We ran DD-PBE0 on HSE06 geometries on Si on Y's site next to Si on Y's site in cubic Y2O3 (space group Ia-3) (charge +1, spin 1/2, on the Y site with 6 O at a mean 2.28 Å and the Y site with 6 O at a mean 2.28 Å, about C1 symmetry, nucleus: Y with 6 O at 2.25 to 2.81 Å, 3.82 Å from the atom with the most spin) (remark: hardly checked against measurements for such a metal; this charge is never the stable one; the orbital term is left out, and may be large; the isotropic part lacks core polarization) and found that its isotropic HFCC of ⁸⁹Y is -66.3 MHz and its Y-89 axial HFCC b (A∥ = a_iso + 2b) is -5.36 MHz.